Simulation summary

N_i in monoclinic N2 O3 Zr3 in No. 8 (defect formation energy minimized over growth conditions) was studied in r2SCAN with HSE06 band edges (remark: further charges may be stable), where its formation energy with the Fermi level at midgap equals 3.02 eV.
Within r2SCAN with HSE06 band edges, V_Ba in monoclinic Ag5 Ba2 La1 S6 in No. 12 (defect formation energy minimized over growth conditions) (remark: further charges may be stable) is found to have a defect formation energy of the +2 charge state for E_F at the valence band edge of 1.75 eV and a defect formation energy of the -2 charge state for E_F at the valence band edge of 2.56 eV.